Calculated properties

| Crystal | Symmetry | Method | Volume [Å³/atom] |
|---|---|---|---|
| NaRhSe2 | R3m | DFT-r2SCAN | 21 |